Calculated properties

| crystal | case | functional | remark | result |
|---|---|---|---|---|
| (001) SnF4 | top Sn atom (originally bonded to 6 F) carrying 3 dmae (the surface has 3 F fewer; dmae = 2-dimethylaminoethoxide), lateral cell area of 1.65 nm² | r²SCAN+rVV10 | a state may be metastable; crowded by its periodic images | Bader charge of the Sn atom 2.68 e; total Bader charge of the ligands -1.12 e; outward displacement of the Sn atom 0.49 Å; length of the Sn atom's shortest bond to the surface 2.15 Å; number of the Sn atom's remaining bonds to the surface 3 |
| ferroelectric LiTaO3 | Sn_Ta defect | r²SCAN | - | Bader charge of the Sn atom (defect charge +1) 2.61 e |